First-principles data

When MnFe7 [Im-3m] is calculated with HSE06, the calculated VBM–CBM gap is 0.00 eV.
When FeCo3Pt [P21/m] is calculated with HSE06, the magnetization M is 1.92 μB/atom.
When La3LuPt4Sn2 [Amm2] is calculated with PET-OMat-S (machine-learned potential) (remark: without LO-TO splitting), the top zone-centre optical mode is 150 cm^-1.
We ran PET-MAD-S 1.6 (machine-learned potential) on InGaAs2 [P3m1] (+2.4% biaxial strain in the (10-10) plane) and found that its volume is 26.5 Å3/atom.
When MnFeSe2 [P-4m2] (under uniaxial strain of +1.5% in the [001] direction) is calculated with HSE06+D3(BJ), the magnetization M is 1.75 μB/atom.
We ran PBEsol on Sc2PdZn [Fm-3m] (remark: doubtful: differences from other cells or methods may come from unequal k-meshes, smearings or other settings; without LO-TO splitting) and found that its top zone-centre optical mode is 229 cm^-1.
We ran PBEsol+D3(BJ) on Mg2SeS [P-4m2] (under uniaxial strain of -3% in the [100] direction) and found that its volume is 23.3 Å3/atom.
We ran HSE06+D3(BJ) on Ga2Te2ClBr [P-1] (P-1-ordered, unlike-pair fraction 100%) and found that its calculated VBM–CBM gap is 1.89 eV.